Simulation summary

- PdPtNi6B4 (No. 38): TPSS (remark: doubtful: it includes the strain energy of another functional's geometry) energy of mixing from PdNi3B2 and PtNi3B2 in the Fmm2 structure -0.445 meV/atom